HISS run on ScAuPd4 in F-43m finished: density of states within about 0.2 eV of the Fermi level = 0.421 states/eV per atom
DFT-PBEsol run on Y5P4Sb in R-3m finished: density of states within about 0.2 eV of the Fermi level = 0.179 states/eV per atom